With HSE06, we obtain for NbMo7 (P4/mmm) a lowest zone-centre optic mode frequency (negative when imaginary) of 154.2 1/cm.